Calculated properties

AlP (F-43m) at a substitutional Si doping level of 7.6×10²⁰ cm⁻³ (P-site dopant fraction x = 3.12%), periodic dopant array, charge state q = 0, cell fixed to the undoped r2SCAN lattice, local symmetry -43m, no SOC / TASK on r2SCAN geometries (remark: not checked against measurements; another form is close in energy, and other methods may prefer it; its carriers are neither clearly free nor bound; the valence band edge is ill-defined) / doping-induced valence-band-edge shift ΔEv for the lowest split component (minority spin): -0.244 eV / spectral weight of the lowest-lying minority-spin level derived from the valence-band edge: 47 % / ΔE_VBM (doped − undoped, 2nd-lowest sublevel, minority spin): 0.415 eV / minority-spin spectral weight of the second-lowest VBM sublevel: 52 %